Calculated properties

Zr21S8 in No. 87, (110) slab, Zr-terminated, with S and 3 Zr beneath | r2SCAN meta-GGA | work function Φ: 3.9 eV
ZrTi4N in C2/c, (001) surface, ending in Ti over Ti and N | r2SCAN meta-GGA | work function Φ: 3.1 eV
Sn5SrBa4O15 in No. 123, (102) slab, SrO-terminated, with SnO2 beneath | r2SCAN meta-GGA | work function Φ: 4.7 eV
In5Rh2Ba in No. 71, (011) slab, In-terminated, with Rh beneath | r2SCAN meta-GGA | work function Φ: 3.9 eV
Fe3Tb4B6 in No. 12, (001) slab, terminated by half a plane of Fe, with 2 Tb beneath | r2SCAN meta-GGA | work function Φ: 3.5 eV
SnMg7 in No. 139, (101) slab, terminated by half a plane of Sn, with Mg beneath | r2SCAN meta-GGA | work function Φ: 3.9 eV
Bi2PdFeZr2 in No. 122, (001) slab, Zr2Bi2-terminated, with FePd beneath | r2SCAN meta-GGA | work function Φ: 3.4 eV
GaAuCu2 in No. 59, (001) slab, Au-terminated, with Ga beneath | r2SCAN meta-GGA | work function Φ: 4.7 eV
In2AuEu in No. 63, (001) slab, terminated by half a plane of In, with EuAu beneath | r2SCAN meta-GGA | work function Φ: 3.7 eV
Nb4Fe2N in Fd-3m, (110) surface, ending in half a plane of Fe over Nb3Fe2N | r2SCAN meta-GGA | work function Φ: 4.0 eV
D03 GaFe3 in No. 225, (110) slab, GaFe3-terminated, with GaFe3 beneath | r2SCAN meta-GGA | work function Φ: 4.7 eV
SrS3 in No. 41, (011) slab, Sr-terminated, with 2 S beneath | r²SCAN+rVV10 | work function Φ: 4.3 eV
Sc2N in No. 166, (01-12) slab, Sc-terminated, with Sc and 2 N beneath | r2SCAN meta-GGA | work function Φ: 3.2 eV
Pd2Ag in I4/mmm, (101) surface, ending in half a plane of Ag over Pd | r2SCAN meta-GGA | work function Φ: 4.7 eV
Ca2MgRh4Ge3 in P-4m2, (001) surface, ending in half a plane of Ca over Rh | r2SCAN meta-GGA | work function Φ: 3.2 eV
Rh4Mg in No. 87, (101) slab, terminated by half a plane of Mg, with Rh beneath | r2SCAN meta-GGA | work function Φ: 4.1 eV
Au2P3 in No. 12, (111) slab, Au-terminated, with P beneath | r2SCAN meta-GGA | work function Φ: 5.0 eV
Ho2Au2Sn in P42/mnm, (001) surface, ending in 2 Ho over Au | r2SCAN meta-GGA | work function Φ: 3.1 eV
Ga3Au2PdMg3 in No. 189, (11-21) slab, Pd-terminated, with Ga beneath | r2SCAN meta-GGA | work function Φ: 4.1 eV
ZnEuSi in No. 194, (0001) slab, Eu-terminated, with ZnSi beneath | r2SCAN meta-GGA | work function Φ: 2.8 eV
BaScPd2Ga2 in P-3m1, (10-11) surface, ending in half a plane of Sc over Pd | r2SCAN meta-GGA | work function Φ: 3.0 eV
PbLa3I3 in I4132, (110) surface, ending in half a plane of La2I4 over PbLa3I3 | r²SCAN+rVV10 | work function Φ: 2.9 eV
ordered TiGe0.125Si0.875 in No. 2, (01-1) slab, Ti-terminated, with Si beneath | r2SCAN meta-GGA | work function Φ: 3.9 eV
CdNd2Ge2 in No. 127, (110) slab, Nd-terminated, with 2 Cd beneath | r2SCAN meta-GGA | work function Φ: 3.2 eV